Mg-doped antipolar orthorhombic Pbca Hf0.5Zr0.5O2 with 3.12% Mg on the cation sites and 1.56% charge-compensating O vacancies on the O sites, epitaxially strained to the (001) plane of the polar phase at +1% biaxial strain, in its own lowest-energy orientation, single Zr16Hf15MgO63 SQS by r2SCAN+rVV10 -> ECN of Mg 5.9, average bond length lav of Mg 2.137 Å, ECN of Hf 6.7, average bond length lav of Hf 2.132 Å, ECN of Zr 6.8, average bond length lav of Zr 2.153 Å